Q: What does PBE give for monoclinic AlIn5N3As3 (#8)?
A: The d_min(Al–first shell) is 1.898 Å and the distance from Al to its farthest first-shell neighbor is 1.932 Å.

Task: estimate the PBEsol result for monoclinic Al5GaP6 (#8).
Answer: d_min(Al–first shell) 2.365 Å and distance from Al to its farthest first-shell neighbor 2.371 Å

Task: estimate the PBEsol result for monoclinic Al3CoIr2 (#12).
Answer: d_min(Al–first shell) 2.482 Å and distance from Al to its farthest first-shell neighbor 3.077 Å

Q: What does PBEsol give for Hf2CuAl3 (Cm)?
A: The d_min(Al–first shell) is 2.427 Å and the distance from Al to its farthest first-shell neighbor is 2.993 Å.

Q: What does r2SCAN give for AgCuAl (C2/m)?
A: The d_min(Al–first shell) is 2.597 Å and the distance from Al to its farthest first-shell neighbor is 2.932 Å.

Q: What does PBE give for monoclinic Al4B3P7 (#8)?
A: The d_min(Al–first shell) is 2.294 Å and the distance from Al to its farthest first-shell neighbor is 2.409 Å.

Q: What does PBE give for monoclinic AlFeLa2O6 (#12)?
A: The d_min(Al–first shell) is 1.924 Å and the distance from Al to its farthest first-shell neighbor is 1.936 Å.

Task: estimate the PBEsol result for GaAl7As8 (C2/m).
Answer: d_min(Al–first shell) 2.611 Å and distance from Al to its farthest first-shell neighbor 2.996 Å

Q: What does PBE give for Al2TaNbO8 (Cm)?
A: The d_min(Al–first shell) is 1.811 Å and the distance from Al to its farthest first-shell neighbor is 1.954 Å.

Q: What does PBEsol give for monoclinic ordered Ga0.75Al0.25N (#6)?
A: The d_min(Al–first shell) is 1.895 Å and the distance from Al to its farthest first-shell neighbor is 1.904 Å.

Task: estimate the PBEsol result for monoclinic AlIn2P2As (#8).
Answer: d_min(Al–first shell) 2.360 Å and distance from Al to its farthest first-shell neighbor 2.453 Å

Task: estimate the PBE result for Al4GaP4Sb (Cm).
Answer: d_min(Al–first shell) 2.377 Å and distance from Al to its farthest first-shell neighbor 2.651 Å

Q: What does PBEsol give for AsAl2BN4 (Cm)?
A: The d_min(Al–first shell) is 1.851 Å and the distance from Al to its farthest first-shell neighbor is 1.929 Å.

Task: estimate the PBEsol result for monoclinic SnAl2Ga2O8 (#12).
Answer: d_min(Al–first shell) 1.865 Å and distance from Al to its farthest first-shell neighbor 2.034 Å

Task: estimate the PBE result for monoclinic NbAlO4 (#12).
Answer: d_min(Al–first shell) 1.862 Å and distance from Al to its farthest first-shell neighbor 1.991 Å

Task: estimate the PBEsol result for TaNbAl6 (C2/m).
Answer: d_min(Al–first shell) 2.702 Å and distance from Al to its farthest first-shell neighbor 2.869 Å

Task: estimate the PBE result for monoclinic Al2Ga2NP3 (#6).
Answer: d_min(Al–first shell) 1.952 Å and distance from Al to its farthest first-shell neighbor 2.302 Å

Q: What does PBE give for In3Ga2AlN6 (Cm)?
A: The d_min(Al–first shell) is 1.908 Å and the distance from Al to its farthest first-shell neighbor is 2.008 Å.

Task: estimate the PBEsol result for monoclinic ordered Sc0.5Ga0.125Al0.375N (#6).
Answer: d_min(Al–first shell) 1.985 Å and distance from Al to its farthest first-shell neighbor 2.185 Å

Q: What does PBEsol give for monoclinic AlSc4YN6 (#6)?
A: The d_min(Al–first shell) is 2.101 Å and the distance from Al to its farthest first-shell neighbor is 2.163 Å.

Q: What does PBE give for θ-Al2O3 (C2/m)?
A: The d_min(Al–first shell) is 1.770 Å and the distance from Al to its farthest first-shell neighbor is 2.020 Å.

Task: estimate the r2SCAN result for monoclinic ordered In0.25Ga0.25Al0.5As0.5Sb0.5 (#6).
Answer: d_min(Al–first shell) 2.493 Å and distance from Al to its farthest first-shell neighbor 2.647 Å

Task: estimate the PBEsol result for monoclinic Ga4InAlAs6 (#8).
Answer: d_min(Al–first shell) 2.449 Å and distance from Al to its farthest first-shell neighbor 2.482 Å

Task: estimate the PBEsol result for monoclinic Al6CuAuHf4 (#12).
Answer: d_min(Al–first shell) 2.509 Å and distance from Al to its farthest first-shell neighbor 3.087 Å